Simulation summary

According to DFT (LDA), orthorhombic hafnium silicate in Cmmm, orthorhombic ((010) biaxial strain, ε = -1.2%) has an effective mass of electrons of 0.57 m_0. According to DFT-r2SCAN, Ga2Y3N5 in C2/m has an effective mass of electrons of 0.42 m_0. According to LDA+SOC, hexagonal NaNbS₂ in P6̄m2, hexagonal ((0001) biaxial strain, ε = -1%) has an effective mass of electrons of 0.49 m_0. At the GLLB-SC level, monoclinic Sn₂SiSe₃S in Cc, monoclinic (remark: doubtful) shows an effective mass of electrons of 0.55 m_0. According to rVV10, monoclinic C₁₀H₁₀F₆BrN₂P in C2/m, monoclinic (remark: doubtful) has an effective mass of electrons of 3.31 m_0. At the HSE06+D3 level, tetragonal carbon tetrabromide in I4̄2m, tetragonal (pressure: 2 GPa) shows an effective mass of electrons of 1.02 m_0. According to mTASK, orthorhombic-II hafnia ((001) biaxial strain, ε = -3%) has an effective mass of electrons of 0.88 m_0. At the DFT-PBEsol level, rhombohedral PbIn₂SnO₆ in R3̄, rhombohedral (pressure: 6 GPa) shows an effective mass of electrons of 0.28 m_0. At the r2SCAN+rVV10 level, monoclinic ordered WS₁.₅Se₀.₅ in Cm, monoclinic (remark: doubtful) shows an effective mass of electrons of 0.53 m_0. According to rSCAN, rhombohedral Cs₄BeAsP in R3m, rhombohedral has an effective mass of electrons of 0.34 m_0. At the DFT (LDA) level, triclinic C₄H₁₀Se in P1, triclinic ((010) biaxial strain, ε = +0.5%) (remark: doubtful) shows an effective mass of electrons of 1.53 m_0. At the DFT (LDA) level, SrPbH2O2ClBr in P3m1 (-0.8% uniaxial strain along [11-20]) shows an effective mass of electrons of 0.44 m_0. At the TASK level, monoclinic BaGe₃Te₄ in Pm, monoclinic shows an effective mass of electrons of 0.32 m_0. According to DFT-PBEsol, trigonal InSiO₃ in P3̄1m, trigonal (uniaxially strained by -3% along [11̄00]) has an effective mass of electrons of 0.32 m_0. At the rev-vdW-DF2 level, orthorhombic tin monoxide in Pmn2₁, orthorhombic (+4.5% shear, axes [100] and [001]) shows an effective mass of electrons of 0.34 m_0. According to vdW-DF-cx, Se3Te2 in Cc has an effective mass of electrons of 0.37 m_0. According to DFT-PBEsol, tetragonal cesium hexafluoroaluminate in I4/m, tetragonal has an effective mass of electrons of 0.43 m_0. According to DFT-r2SCAN, tetragonal terbium oxysulfide in I4/mmm, tetragonal (remark: doubtful) has an effective mass of electrons of 6.43 m_0. According to DFT-r2SCAN, a freestanding sheet of ordered Sb₂S₁.₅Se₁.₅ (under an in-plane biaxial strain of +2%) has an effective mass of electrons of 0.21 m_0. According to vdW-DF2, monoclinic C₄Br₂F₆Te in C2/c, monoclinic (pressure: 6 GPa) has an effective mass of electrons of 3.20 m_0. At the HSE12s level, CaTe in R-3m (remark: doubtful) shows an effective mass of electrons of 0.28 m_0. At the DFT-r2SCAN level, monoclinic Ba₂Ag₂S₂Se in C2/m, monoclinic shows an effective mass of electrons of 0.31 m_0. According to DFT-r2SCAN, BeMnSe2 in I-42d (remark: doubtful: two programs disagree under PBEsol) has an effective mass of electrons of 2.53 m_0. At the rVV10 level, monoclinic ordered SiS₀.₅Se₁.₅ in C2/m, monoclinic (C2/m-type order, 50% pairs of dissimilar atoms) shows an effective mass of electrons of 0.64 m_0.